According to PBE, L10 NiPd (space group P4/mmm) (P4/mmm order with 67% unlike pairs) (remark: doubtful: it includes the strain energy of another functional's geometry) has an energy relative to the P4/mmm ordering with 22% unlike pairs of 17.30 meV atom⁻¹.